DFT results

According to r²SCAN with HSE06's shift, amorphous In94Sn6 oxide (remark: a learned potential made the glass) has a refractive index (633 nm) of 2.166.

At the r²SCAN with HSE06's shift level, amorphous Si83N17 at 2.543 g/cm³ (remark: a learned potential made the glass; this method failed a lab check: refractive index) shows a refractive index (633 nm) of 3.821.

At the r²SCAN with HSE06's shift level, a-In$_{2}$O$_{3}$-HfO$_{2}$ (molar ratio 86.9:13.1) (remark: a learned potential made the glass) shows a refractive index (633 nm) of 2.134.

According to r²SCAN with HSE06's shift, a-Si$_{0.75}$N$_{0.05}$H$_{0.2}$ (mass density 2.348 g cm⁻³) (remark: a learned potential made the glass; this method failed a lab check: refractive index) has a refractive index (633 nm) of 3.836.

According to r²SCAN with HSE06's shift, amorphous Zn58Sn24Mg18 oxide (remark: a learned potential made the glass) has a refractive index (633 nm) of 2.010.

According to r²SCAN with HSE06's shift, amorphous Ga$_{2}$O$_{3}$/In$_{2}$O$_{3}$-doped ZnO (16 mol% Ga$_{2}$O$_{3}$ and 7.4 mol% In$_{2}$O$_{3}$) (remark: a learned potential made the glass) has a refractive index (633 nm) of 2.024.

At the r²SCAN with HSE06's shift level, a-In$_{2}$O$_{3}$-SnO$_{2}$-SiO$_{2}$ (molar ratio 29:49:21.9) (remark: a learned potential made the glass) shows a refractive index (633 nm) of 2.001.

According to r²SCAN with HSE06's shift, a-In$_{2}$O$_{3}$-HfO$_{2}$ (molar ratio 77:23) (remark: a learned potential made the glass) has a refractive index (633 nm) of 2.115.